Computed values

When an O atom (bonded to 2 Ga and 2 Zn at 1.93 to 2.15 Å) in amorphous mixed oxide of indium, gallium and zinc in the atomic proportions 1:2:1 (quenched sample no. 7, free of defects) is calculated with LAK on r2SCAN geometries (remark: such values missed their lab check; a learned potential made the glass), the quadrupole coupling C_Q of ¹⁷O is -4.13 MHz.

When the reaction Zr(NH2)* + F* + NH3(g) → Zr(NH2)2* + HF(g) at the added Zr atom (originally bonded to 6 F) on β-ZrF₄(100) plus one ZrF₄ formula unit (in-plane supercell area: 1.54 nm2) is calculated with r2SCAN+rVV10 (remark: not checked against measurements; a state may be metastable), the reaction energy of the ligand's uptake is 0.75 eV.

When a Zn atom (with a share of the trapped electrons; neighbours O at 1.95, 2.08 and 2.13 Å; nearest metal Ga at 2.40 Å; 1.39 Å from the defect) at an O vacancy (charge 0; the missing O was bonded to 2 Ga and 1 Zn; nearest metals Zn at 1.4 Å, Ga at 1.7 Å, Ga at 3.0 Å, Ga at 3.1 Å and Ga at 3.4 Å) in amorphous Ga-Zn oxide (Ga:Zn = 1:1) is calculated with r2SCAN (remark: a learned potential made the glass), the gain of s electrons in the atom's sphere (relative to the same atom without the defect) is 0.07.

When the band of the C-H stretch of CH3 bonded to C (the 2nd highest in wavenumber of 3 such; one mode per cell) at the reacting site after the step Cu(acac)2 → Cu(acac)* + acac* on adsorbate-free Ru(0001) (slab model with a cell area of 1.0 nm²) is calculated with r2SCAN+rVV10 (remark: such values missed their lab check in r2SCAN+rVV10; the product may have lower forms), the harmonic wavenumber is 2688 cm-1, the anharmonic wavenumber (Morse estimate) is 2508 cm-1 and the harmonic wavenumber with D in place of H is 1963 cm-1.

We ran harmonic transition-state theory on rev-vdW-DF2 on the H abstraction step Ir(N,N′-dimethylacetamidinate)(CO)₂* → Ir(CH₃NC(CH₃)NCH₂)(CO)₂* + H* on iridium(111) at an Si precoverage of 7.4 nm⁻² (1.61 nm² cell, Me-amd: N,N'-dimethylacetamidinate) (remark: this method missed its lab check on clean surfaces' barriers; the surface itself rearranges; may be too fast, as any rise to the separated fragments isn't counted) and found that its log10 of the forward rate constant in s⁻¹ (200 °C) is 2.4, its log10 of the forward rate constant in s⁻¹ (300 °C) is 4.3, its log10 of the forward rate constant in s⁻¹ (400 °C) is 5.6 and its log10 of the reaction probability per collision from the gas (300 °C) is 0.0.

We ran r2SCAN+rVV10 on rescaled rev-vdW-DF2 geometries on subsurface interstitial O under the stepped Rh(211) surface (1.4 O atoms/nm², most stable site up to 2.15 Å deep) (remark: the same calculation in rev-vdW-DF2 missed its lab check on pure metals; the slab may have a lower magnetic state) and found that its absorption energy (O taken from gaseous H2O minus H2, negative if exothermic) is 2.34 eV and its energy relative to O on the surface is 2.37 eV.

When a two-dimensional PbS monolayer with the SnS-type lattice (optimized from a polar starting geometry) is calculated with HSE06 on r2SCAN+rVV10 geometries (remark: not checked against measurements; it has no polar well), the valence band maximum relative to the vacuum above (at 0.80 of the way from Γ to Y) is -4.773 eV and the conduction band minimum relative to the vacuum above (at 0.84 of the way from Γ to X) is -2.405 eV.

When an O atom (bonded to C; one of 3 alike) of intact adsorbed dicobalt hexacarbonyl tert-butylacetylene on clean monoclinic HfO₂(1̄11) slab (adsorbed at an areal density of 0.76/nm²) is calculated with r2SCAN on r2SCAN+rVV10 geometries (remark: at best metastable, as a reacted form is lower; less sure, as electrons probably drifted into a level that the hole pulls down), the Bader charge of O (with the core hole, counting its charge) is -0.74 e and the adsorbate's gain of Bader electrons with the core hole (which overstates the charge transfer) is 0.14.

We ran r2SCAN molecular dynamics on the recoil ejection of MgF4 from the surface of clean MgO(100) after replacing O with 2 F at 8.5 nm⁻² (kick along the outward normal to the group MgF4 as a whole with ligands that it shared with its neighbours, which has 1 Mg-O and 6 F-Mg bonds to the surface and whose Mg is outermost, 1.41 nm² cell at 0 K) (remark: not checked against measurements; the threshold for a recoil of one of its atoms alone could be quite different) and found that its threshold recoil energy (at which the Mg leaves as MgF2) is 10.9 eV.

When a free-standing (001) film of 3 cation layers cut from polar orthorhombic (Pca21) Hf0.5Zr0.5O2 (polar axis c, Hf and Zr in alternate planes, with 1 × (OH⁻ added on the positive face and H⁺ added on the negative face) per 26 Å² cell) is calculated with HSE06 on r2SCAN+rVV10 geometries (remark: not checked against measurements; the bare film is only metastable; sensitive to the arrangement of H), the change in ionisation energy from the bare film (from the bulk band edge, mean of both faces) is -0.44 eV.

When an unsupported (111) nanosheet comprising 6 cationic layers of m-ZrO₂ (P21/c) (bare, 1 Al_Zr + 1 H_i per 49 Å² cell, dopants in the surface cation layer) is calculated with PBEsol on r2SCAN+rVV10 geometries (remark: not checked against measurements; includes a lasting rearrangement of the host), the solution energy (taking up corundum and H2O and giving off monoclinic ZrO2) is 0.110 eV per Al and the change on doping in the vacuum-level step (face near the dopants minus far face) is -0.40 eV.

When a N interstitial (Nᵢ) in bixbyite diindium trioxide (charge +2, spin 1/2, about C1 symmetry, nucleus: N with 2 O at 1.34 Å and 1 In at 2.29 Å, part of the defect and with the most spin) is calculated with r2SCAN on HSE06 geometries (remark: in a test radical the isotropic part was over 25% off the all-electron value), the isotropic ¹⁴N hyperfine coupling a is 57.0 MHz and the axial ¹⁴N hyperfine coupling b (A∥ = a + 2b) is 39.6 MHz.

When La-site Ca next to La-site Ca (CaLa–CaLa) in rhombohedral lanthanum aluminium oxide (most favourable atomic arrangement for each defect charge) is calculated with r2SCAN (remark: rough, as the host's stress is far from linear; not checked against measurements), the relaxation volume (charge 0) is -1.0 Å³, the slope of the formation energy with tensile biaxial strain in the (001) plane (charge 0) is 76 meV/%, the slope of the formation energy with tensile strain under uniaxial stress along [100] (charge 0, minimum over orientations) is -38 meV/% and the slope of the formation energy with tensile strain under uniaxial stress along [100] (charge 0, maximum over orientations) is 90 meV/%.

We ran PBEsol ΔSCF on r2SCAN+rVV10 geometries on an F atom (bonded to Nb; F-Nb 1.89 Å; one of 4 alike) of intact adsorbed NbF5 on adsorbate-free Cu(111) (adsorbed at an areal density of 1.14/nm²) (remark: not checked against measurements) and found that its core-level F 1s binding-energy shift (relative to F bonded to Nb in gaseous NbF5, a mean over 5 such atoms, after adding the adsorbate-free surface's work function) is -3.40 eV.

When the reactant complex of the gas-phase ligand exchange MoHCp(CO)3 + Zn(C2H5)2 → Mo(C2H5)Cp(CO)3 + ZnH(C2H5) (multiplicity = 1) is calculated with ωB97X-D3(BJ), the Mo-H distance (bond that the reaction breaks) is 1.70 Å, the Mo-H Mayer bond order (bond that the reaction breaks) is 0.71, the Zn-C distance (bond that the reaction breaks) is 1.97 Å, the Zn-C Mayer bond order (bond that the reaction breaks) is 0.97, the Mo-C distance (bond that the reaction forms) is 4.28 Å and the Mo-C Mayer bond order (bond that the reaction forms) is 0.00.

When the reaction Cu* + Cl* + H(Me2amd)(g) → Cu vacancy + Cu(Me2amd)(g) + HCl(g) (Me2amd = N,N'-dimethylacetamidinate) at a top Cu atom (originally bonded to 3 Cl) on CuCl(110) (1.60 nm² cell) is calculated with r2SCAN+rVV10 (remark: this method missed its lab check on which materials etch; the whole slab distorted, so it may not be the real surface), the overall reaction energy per atom removed is 3.95 eV.

We ran BEEF-vdW on rescaled rev-vdW-DF2 geometries on substitutional H at the Mo site 1.7 Å below the Si-terminated (101̄1) surface of hexagonal MoSi₂ (H relaxed to one side of the vacancy, including the energy of vacancy formation) (remark: the same calculation in rev-vdW-DF2 missed its lab check on pure metals; metastable, as the impurity lies lower away from the site) and found that its substitution energy (H taken from gaseous ½ H2, Mo returned to solid Mo) is 2.70 eV and its segregation energy (from the like site 4.6 Å deep, negative if this site is favored) is -1.08 eV.

When Cd migration by the vacancy mechanism in ZrN (space group Fm-3m) (on Zr's site, paired with a vacancy of Zr) is calculated with PBEsol on r2SCAN geometries (remark: not checked against measurements), the solute-vacancy binding energy (positive if they attract) is 0.05 eV.

When Cl migration by the interstitial mechanism in NbAl3 (space group I4/mmm) (in the fastest direction, within the (001) plane, under 1 bar of Cl2, as if the solution stayed dilute and no compound formed) is calculated with r2SCAN + harmonic transition-state theory (remark: not checked against measurements), the log10 of the permeability in atoms/(m s) (100 °C) is -62.1, the log10 of the permeability in atoms/(m s) (400 °C) is -26.5 and the log10 of the permeability in atoms/(m s) (800 °C) is -9.9.

We ran rev-vdW-DF2 on the band of the twist of CH2 bonded to C and Ru (mixed with the rock of CH2 bonded to C and Ru; the lower in wavenumber of 2 such; one mode per cell) at the reacting site after the step Ru(dmbd)(CO)3 → Ru(dmbd)(CO)2* + CO (dmbd = 2,3-dimethylbutadiene) on β-Si₃N₄(0001) with 6.0 NH₂/nm² and 6.0 NH/nm² (slab model with a cell area of 1.5 nm²) (remark: not checked against measurements; the product may have lower forms) and found that its infrared intensity (per cell, field normal to the surface) is 4.6 km/mol.

We ran r2SCAN ΔSCF on r2SCAN+rVV10 geometries on a Ti atom (bonded to 4 Br, and to O of the surface) of intact adsorbed TiBr4 on OH/H-terminated Si(100)-(2×1) (one of each per dimer, all OH on the same side of the dimer row) (adsorbed at an areal density of 0.85/nm²) (remark: not checked against measurements; the surface is metastable, as it has a lower form; less sure, as electrons probably drifted into a level that the hole pulls down; less sure for a transition metal in a compound) and found that its core-level Ti 2p3/2 binding-energy shift (relative to Ti bonded to 4 Br in gaseous TiBr4) is -2.80 eV and its final-state (screening) part of the Ti 2p3/2 shift (relative to Ti bonded to 4 Br in gaseous TiBr4) is -2.43 eV.

When the gas-phase abstraction ScCp2Cl + H → ScCp2 + HCl is calculated with ωB97M-V//ωB97X-D3(BJ) (remark: this method missed its lab check on transition metals' reaction enthalpies), the reaction enthalpy at 298 K is 49.2 kJ/mol, the Gibbs energy of reaction at 100 °C and 1 bar is 33.8 kJ/mol, the Gibbs energy of reaction at 200 °C and 1 bar is 30.6 kJ/mol, the Gibbs energy of reaction at 300 °C and 1 bar is 27.6 kJ/mol and the Gibbs energy of reaction at 400 °C and 1 bar is 24.9 kJ/mol.

When Sr on Al's site in zinc-blende AlP (space group F-43m) is calculated with HSE06 (remark: not checked against measurements), the transition level above valence band (0/-1) is 0.97 eV and the transition level below conduction band (0/-1) is 1.32 eV.

We ran G0W0@ωB97X-D3(BJ)//ωB97X-D3(BJ) on gaseous FeCpMe(CO) (name: carbonyl(cyclopentadienyl)(methyl)iron) (remark: not checked against measurements) and found that its binding energy of occupied level 13 (counted from the highest, with levels of like energy grouped) is 13.0 eV, its binding energy of occupied level 14 (counted from the highest, with levels of like energy grouped) is 13.0 eV, its binding energy of occupied level 15 (counted from the highest, with levels of like energy grouped) is 13.0 eV, its binding energy of occupied level 16 (counted from the highest, with levels of like energy grouped) is 13.4 eV, its binding energy of occupied level 17 (counted from the highest, with levels of like energy grouped) is 13.8 eV and its binding energy of occupied level 18 (counted from the highest, with levels of like energy grouped) is 14.0 eV.

We ran HSE06 on r2SCAN geometries on an O atom (bonded to 2 In and 1 Zn; 1.64 Å from the defect) at an O vacancy holding two H (charge +2; as one H on metal and a hydroxyl; the missing O was bonded to 3 In; nearest metals In at 1.9 Å, In at 2.3 Å, In at 2.7 Å, Zn at 3.3 Å and Zn at 3.4 Å) in amorphous In-Zn mixed oxide with a molar In-to-Zn ratio of 1:1 (remark: such values missed their lab check; a learned potential made the glass; includes a lasting rearrangement of the glass) and found that its quadrupole coupling C_Q of ¹⁷O is 2.61 MHz.

When the elementary step CH₃CC* → CH₂CC* + H* at the Al/Ru-terminated (110) surface of RuAl is calculated with rev-vdW-DF2 (remark: not checked against measurements), the reaction energy (each species adsorbed separately) is 0.13 eV.

When Ga-site Pb (PbGa) in monoclinic gallium sesquioxide (Ga site, CN = 6 (O), d_avg = 2.00 Å, M = 0 μB (q = +1), 1 μB (q = 0)) is calculated with DD-r2SCAN (remark: one charge is never the lowest (negative U); from an extrapolated curve; such barriers missed their lab check, and real ones can be far lower), the classical capture barrier from the configuration-coordinate curves (electron capture at charge +1) is 0.00 eV and the Marcus capture barrier (electron capture at charge +1) is 0.00 eV.

We ran r2SCAN on cadmium(II) telluride (CdTe) (space group #216) ([221] tensile deformation with full transverse and shear relaxation) and found that its transverse strain (along [1-10], at 1% tensile strain) is -0.1 %, its transverse strain (along [1-10], at 2.5% tensile strain) is -0.2 %, its transverse strain (along [1-10], at 5% tensile strain) is -0.2 %, its transverse strain (along [1-10], at 7.5% tensile strain) is -0.3 %, its transverse strain (along [1-10], at 10% tensile strain) is -0.3 % and its transverse strain (along [1-10], at 12.5% tensile strain) is -0.1 %.

When a Zn atom (bonded to 5 O at 1.98 to 2.21 Å) in amorphous In-Zn oxide (In:Zn = 1:2) (defect-free, quenched sample 6) is calculated with LAK on r2SCAN geometries (remark: such values missed their lab check; a learned potential made the glass), the quadrupole coupling C_Q of ⁶⁷Zn is 12.7 MHz.

We ran rev-vdW-DF2//r2SCAN+rVV10 on a neutral Zn atom on In's site in clean InAs (110) (1.57 nm² simulation cell) (remark: r2SCAN+rVV10 missed its lab check) and found that its segregation energy from the sixth atomic layer to the top atomic layer (negative if favourable) is 0.15 eV, its segregation energy from the sixth atomic layer to the second atomic layer (negative if favourable) is 0.12 eV, its segregation energy from the sixth atomic layer to the third atomic layer (negative if favourable) is 0.02 eV and its segregation energy from the sixth atomic layer to the fourth atomic layer (negative if favourable) is 0.00 eV.

When the Si–O cleavage reaction Si(CH₃)(OH)₂–OSi(OH)₃ + 2 HF in water (cluster model of low-k OSG) (explicit solvation by 3 extra waters, 1 molar etchant in preassociated form, associative channel) is calculated with PBE0-D3(BJ)/SMD//B3LYP-D4 (remark: this method missed its lab check), the Gibbs energy of the reactant complex relative to the separated reactants (25 °C) is 10.4 kJ/mol, the Gibbs energy of the first transition state relative to the separated reactants (Si-F forms, 25 °C) is 68.7 kJ/mol, the Gibbs energy of the intermediate relative to the separated reactants (adduct, 25 °C) is 57.4 kJ/mol and the Gibbs energy of the product complex relative to the separated reactants (25 °C) is 5.0 kJ/mol.

When S-site F next to S-site N (FS–NS) in 2H-moly disulfide (2H polytype, at the measured lattice, charge -1, Cs symmetry, local vibrational mode: the 4th highest of 5, in a phonon gap) is calculated with r2SCAN (remark: its lab check passed, but had no case like this), the harmonic wavenumber is 264 cm-1 and the harmonic wavenumber (¹⁵N in place of ¹⁴N at the defect's N) is 264 cm-1.